[BEEF-vdW] Ga5NAs4 (Imm2), (100) surface, 5.8 Å film: ionization potential (IP) = 5.30 eV
[HSE] (11-20)-oriented As2B4PSb surface (R3m), 6.8 Å film: ionization potential (IP) = 5.59 eV
[HSE] rhombohedral chromium(III) chloride (R-3), nanosheet, 2 layers: ionization potential (IP) = 8.27 eV
[HISS] ZrBrCl, neutral Br-on-Cl antisite in a sheet, 36-atom cell: ionization potential (IP) = 4.94 eV
[GGA-PBEsol] (010)-oriented Bi2CsPb2Rb surface (Imm2), 14.0 Å film: ionization potential (IP) = 3.56 eV
[r²SCAN] ZnBr2 (I-42d), (110) surface, 8.2 Å film: ionization potential (IP) = 7.38 eV
[HSE] (100)-oriented AlAs5Ga2In2 surface (I-4m2), 6.2 Å film: ionization potential (IP) = 5.32 eV
[r2SCAN+SOC] Cd2HgSSe2 (P3m1), (11-20) surface, 6.4 Å film: ionization potential (IP) = 5.77 eV
[r²SCAN] (110)-oriented thortveitite-type calcium pyroarsenate surface (C2/m), 16.6 Å film (remark: doubtful: the cells may differ in a second way, such as a distortion that only some of them made, so their differences needn't come from the stated change): ionization potential (IP) = 6.87 eV
[HSE] (110)-oriented magnesium boron nitride surface (P4/mmm), 4.4 Å film: ionization potential (IP) = 4.79 eV
[HSE] (11-20)-oriented OSrTeZn surface (P6_3mc), 8.3 Å film: ionization potential (IP) = 5.35 eV
[r²SCAN] (010)-oriented Cs2Cu2SSe surface (Amm2), 8.0 Å film: ionization potential (IP) = 2.65 eV
[LDA] Sr2CaI6 (C2/m), sheet, 1 layer: ionization potential (IP) = 7.02 eV
[HISS+SOC] (11-20)-oriented As2BaHf surface (R-3m), 10.0 Å film: ionization potential (IP) = 3.53 eV
[r2SCAN+D3(BJ)] HgSe2Sn (R3m), nanosheet, 1 layer (remark: doubtful): ionization potential (IP) = 4.86 eV
[r²SCAN] GaTaO4 (Pna21), (010) surface, 13.9 Å film: ionization potential (IP) = 8.30 eV
[LDA] (010)-oriented AlIn4N5 surface (Cm), 6.9 Å film: ionization potential (IP) = 5.52 eV
[GGA-PBEsol] (100)-oriented Al4InP5 surface (I-4), 17.5 Å film: ionization potential (IP) = 5.10 eV
[HISS] (11-20)-oriented CuOSSc surface (R-3m), 5.4 Å film: ionization potential (IP) = 5.19 eV
[r²SCAN] Ga2GeSe (I-42d), (110) surface, 4.0 Å film: ionization potential (IP) = 5.40 eV
[HSE] hexagonal Gd2O3 (P-3m1), (11-20) surface, 5.6 Å film: ionization potential (IP) = 4.35 eV
[r²SCAN] platinum disulfide, nanosheet: ionization potential (IP) = 6.64 eV
[HSE06@PBE] (11-20)-oriented HgNa4P2 surface (R-3m), 7.5 Å film: ionization potential (IP) = 3.94 eV
[MS1] TaVO5 (P4/n), (100) surface, 3.4 Å film (remark: doubtful: the cell's symmetry or starting geometry may have kept it from a lower structure): ionization potential (IP) = 6.66 eV